compound  symmetry  functional  result
C8O4Te2  Pnnm  HSE06+D3  unit cell dimension a 4.424 Å; b 8.869 Å; unit cell dimension c 12.11 Å; mass density 2.904 g cm⁻³; mean nearest-neighbor separation 1.379 Å; shortest C–neighbor distance in the first coordination shell 1.205 Å
CSe2  Cmce  HSE06+D3  unit cell dimension a 7.000 Å; b 5.967 Å; unit cell dimension c 9.466 Å; mass density 2.855 g cm⁻³; mean nearest-neighbor separation 1.688 Å